Formula, Case, Theory, Remark, Result
W at the Σ3 symmetric tilt boundary with (111) boundary plane and [1-10] tilt axis in fcc Cu, one solute atom per 0.66 nm², RPBE, only its sign in r2SCAN was checked against measurements, Rice-Wang change in the work of separation per solute atom (negative if embrittling) (solute at its most stable site on either fracture surface) 0.06 eV
"RhAl (CsCl prototype), Σ3 (111)[1-10] symmetric tilt grain boundary, Cu on Al site", one solute atom per 0.61 nm², r2SCAN, not checked against measurements; the fracture surfaces are metastable, Rice-Wang change in the work of separation per solute atom (negative if embrittling) (solute left where the cleavage finds it) 0.66 eV; change in the work of separation per area (solute left where the cleavage finds it) 0.17 J/m²; free-surface segregation energy from a substitutional site in bulk RhAl (negative if bound) (solute left where the cleavage finds it) 0.42 eV
"P at the Cu/TaN coincidence phase boundary, (111) plane of Cu against the N-terminated (0001) plane of WC-type TaN", "one solute atom per 0.66 nm², matched at 4:3 surface cells, rotated by 30°, TaN strained by -0.6% and -0.6%", r2SCAN, "this method missed its lab check; an idealized interface, with no sites tried inside the TaN; the fracture surfaces are metastable", Rice-Wang change in the work of separation per solute atom (negative if embrittling) (solute on the TaN fracture surface) -1.00 eV; change in the work of separation per area (solute on the TaN fracture surface) -0.24 J/m²
Mn segregant at the Σ3 (112)[1-10] STGB in bcc Mo, one solute atom per 0.73 nm², RPBE, only its sign in r2SCAN was checked against measurements, Rice-Wang change in the work of separation per solute atom (negative if embrittling) (solute at its most stable site on either fracture surface) -0.40 eV
Ti at the coincidence interface of Ru(0001) with bcc Ta(110), "one solute atom per 0.76 nm², matched at 6:5 surface cells, rotated by 19.5°, Ta strained by 0.2% and -1.8%", PBEsol, "the same calculation in r2SCAN missed its lab check; an idealized interface, with no sites tried inside the Ta; the conductor would break within itself first", Rice-Wang change in the work of separation per solute atom (negative if embrittling) (solute on the Ta fracture surface) 1.85 eV
Ti at the Σ3 (111)[1-10] symmetric tilt grain boundary in fcc Al, one solute atom per 0.83 nm², r2SCAN, only its sign was checked against measurements; may depend on the cell's size, Rice-Wang change in the work of separation per solute atom (negative if embrittling) (solute at its most stable site on either fracture surface) 0.10 eV; change in the work of separation per area (solute at its most stable site on either fracture surface) 0.02 J/m²
Si at the Mo(110)/N-terminated wurtzite AlN(000-1) coincidence interface, "one solute atom per 0.84 nm², matched at 6:5 surface cells, rotated by 19.5°, AlN strained by 1.4% and -0.6%", r2SCAN, "this method missed its lab check; an idealized interface, with no sites tried inside the AlN; includes a transfer of charge that parted faces wouldn't have", Rice-Wang change in the work of separation per solute atom (negative if embrittling) (solute on the AlN fracture surface) -2.78 eV; change in the work of separation per area (solute on the AlN fracture surface) -0.53 J/m²
B at the coincidence interface of Mo(110) with Ru(0001), "one solute atom per 1.05 nm², matched at 15:16 surface cells, rotated by 24.7°, Ru strained by 3% and 0.9%", RPBE, "the same calculation in r2SCAN missed its lab check; an idealized interface, with no sites tried inside the Ru", Rice-Wang change in the work of separation per solute atom (negative if embrittling) (solute on the Ru fracture surface) -0.01 eV
H at the Σ13 (31-40)[0001] STGB in hcp Ru, one solute atom per 0.83 nm², r2SCAN, only its sign was checked against measurements; the host has moments that may be an artifact, Rice-Wang change in the work of separation per solute atom (negative if embrittling) (solute left where the cleavage finds it) -0.62 eV; change in the work of separation per area (solute left where the cleavage finds it) -0.12 J/m²
S substituting for Al at the coincidence interface of Al3Sc(111) with two sheets of graphene, "one solute atom per 0.87 nm², matched at 3:16 surface cells, rotated by 30°, graphene strained by 1.8% and 1.8%", r²SCAN+rVV10, "the same calculation in r2SCAN missed its lab check; an idealized interface, with no sites tried inside the graphene", Rice-Wang change in the work of separation per solute atom (negative if embrittling) (solute on the Al3Sc fracture surface) 0.02 eV; change in the work of separation per area (solute on the Al3Sc fracture surface) 0.00 J/m²
S at the coincidence interface of Ir(111) with Ti(0001), "one solute atom per 1.02 nm², matched at 16:13 surface cells, rotated by 13.9°, Ti strained by 2.7% and 2.7%", r2SCAN, "this method missed its lab check; an idealized interface, with no sites tried inside the Ti; the interface's composition is only metastable; a lower structure may exist; a lower, rearranged form isn't counted; the conductor would break within itself first", Rice-Wang change in the work of separation per solute atom (negative if embrittling) (solute on the Ir fracture surface) -3.46 eV; change in the work of separation per area (solute on the Ir fracture surface) -0.54 J/m²
Ti at the coincidence interface of Mo(110) with TiN(001), "one solute atom per 0.84 nm², matched at 12:10 surface cells, rotated by 26.2°, TiN strained by -1.9% and -4.1%", r2SCAN, "this method missed its lab check; an idealized interface, with no sites tried inside the TiN; the fracture surfaces are metastable", Rice-Wang change in the work of separation per solute atom (negative if embrittling) (solute on the TiN fracture surface) 3.65 eV; change in the work of separation per area (solute on the TiN fracture surface) 0.69 J/m²
Cl substituting for Al at the RuAl(110)/Si-terminated 3C-SiC(111) coincidence interface, "one solute atom per 1.64 nm², matched at 13:20 surface cells, rotated by 16.1°, SiC strained by 0.8% and -1.3%", RPBE, "the same calculation in r2SCAN missed its lab check; an idealized interface, with no sites tried inside the SiC; includes a transfer of charge that parted faces wouldn't have", Rice-Wang change in the work of separation per solute atom (negative if embrittling) (solute on the SiC fracture surface) -2.16 eV
"Ir(Mo) Σ11 (113)/[1-10] symmetric tilt grain boundary, fcc Ir host with Mo at the boundary", one solute atom per 0.86 nm², PBEsol, only its sign in r2SCAN was checked against measurements, Rice-Wang change in the work of separation per solute atom (negative if embrittling) (solute at its most stable site on either fracture surface) 0.04 eV
Mg at the coincidence interface of Al(111) with Ti-terminated TiN(111), "one solute atom per 0.90 nm², matched at 13:12 surface cells, rotated by 16.1°, TiN strained by -1.7% and -1.7%", PBEsol, "the same calculation in r2SCAN missed its lab check; an idealized interface, with no sites tried inside the TiN; the fracture surfaces are metastable; the conductor would break within itself first", Rice-Wang change in the work of separation per solute atom (negative if embrittling) (solute on the Al fracture surface) -0.73 eV
molybdenum at the coincidence-lattice interface of rhodium (111) with the titanium-terminated (111) face of TiN, "one solute atom per 1.00 nm², matched at 16:13 surface cells, rotated by 13.9°, TiN strained by -0.4% and -0.4%", r2SCAN, "this method missed its lab check; an idealized interface, with no sites tried inside the TiN; the conductor would break within itself first", Rice-Wang change in the work of separation per solute atom (negative if embrittling) (solute on the TiN fracture surface) 2.75 eV; change in the work of separation per area (solute on the TiN fracture surface) 0.44 J/m²
B substitution for Si at the (101) TB of C54 TiSi2, "one solute atom per 0.80 nm², with a the shortest axis and c the longest", RPBE, not checked against measurements, Rice-Wang change in the work of separation per solute atom (negative if embrittling) (solute left where the cleavage finds it) -0.32 eV
interstitial O segregated to the B20 CoSi(001)/TiN(111) interface with Ti termination of the TiN, "one solute atom per 1.15 nm², matched at 6:15 surface cells, rotated by 0°, TiN strained by 1.5% and -2.4%", RPBE, "the same calculation in r2SCAN missed its lab check; an idealized interface, with no sites tried inside the TiN; the interface was relaxed in a higher electronic state; the conductor would break within itself first", Rice-Wang change in the work of separation per solute atom (negative if embrittling) (solute on the CoSi fracture surface) -0.19 eV
interstitial O at the coincidence interface of Al3Sc(111) with O-terminated α-quartz SiO2(0001), "one solute atom per 0.87 nm², matched at 3:4 surface cells, rotated by 30°, SiO2 strained by 1.7% and 1.7%", r2SCAN, "this method missed its lab check; an idealized interface, with no sites tried inside the SiO2; the partner has distorted; a lower structure may exist; the conductor would break within itself first; the fracture surfaces are metastable; the bare oxygen-rich face may have a lower form", Rice-Wang change in the work of separation per solute atom (negative if embrittling) (solute on the Al3Sc fracture surface) 0.65 eV; change in the work of separation per area (solute on the Al3Sc fracture surface) 0.12 J/m²
Mn substituting for Al at the Σ5 (310)[001] symmetric tilt grain boundary in L1_2-Al3Sc, one solute atom per 1.06 nm², r2SCAN, not checked against measurements, Rice-Wang change in the work of separation per solute atom (negative if embrittling) (solute at its most stable site on either fracture surface) 0.73 eV; change in the work of separation per area (solute at its most stable site on either fracture surface) 0.11 J/m²; free-surface segregation energy from a substitutional site in bulk Al3Sc (negative if bound) (solute at its most stable site on either fracture surface) -0.39 eV
interstitial F at the NiAl(110)/Ru(0001) coincidence interface, "one solute atom per 0.93 nm², matched at 8:15 surface cells, rotated by 30°, Ru strained by -0.2% and -2.2%", RPBE, "the same calculation in r2SCAN missed its lab check; an idealized interface, with no sites tried inside the Ru; the conductor would break within itself first", Rice-Wang change in the work of separation per solute atom (negative if embrittling) (solute on the Ru fracture surface) -2.26 eV
P substituting for Ti at the coincidence interface of C54 TiSi2(001) with Si-terminated 3C-SiC(111), "one solute atom per 0.59 nm², matched at 3:7 surface cells, rotated by 10.7°, SiC strained by 1.6% and 1%, with a the shortest axis and c the longest", PBEsol, "the same calculation in r2SCAN missed its lab check; an idealized interface, with no sites tried inside the SiC; the two sides sheared, so it depends on the coverage", Rice-Wang change in the work of separation per solute atom (negative if embrittling) (solute on the TiSi2 fracture surface) -1.06 eV
Cl at the Σ3 symmetric tilt boundary with (112) boundary plane and [1-10] tilt axis in fcc Rh, one solute atom per 0.71 nm², r2SCAN, only its sign was checked against measurements, Rice-Wang change in the work of separation per solute atom (negative if embrittling) (solute at its most stable site on either fracture surface) -4.17 eV; change in the work of separation per area (solute at its most stable site on either fracture surface) -0.94 J/m²
Mg_Al substitutional defect at the (112) symmetric [1-10]-tilt grain boundary in θ-CuAl2, one solute atom per 0.83 nm², r2SCAN, not checked against measurements; the fracture surfaces are metastable, Rice-Wang change in the work of separation per solute atom (negative if embrittling) (solute left where the cleavage finds it) 0.33 eV; change in the work of separation per area (solute left where the cleavage finds it) 0.06 J/m²; free-surface segregation energy from a substitutional site in bulk CuAl2 (negative if bound) (solute left where the cleavage finds it) -0.04 eV